Calculated properties

rev-vdW-DF2 predicts that a single Fe adatom on α-cristobalite SiO2(101) with 4.9 single silanols per nm² (unreacted with the surface) (remark: the same calculation in r2SCAN+rVV10 missed its lab check) has an atomic binding energy to the surface, referenced to the atom in vacuum (positive if bound) of 0.66 eV.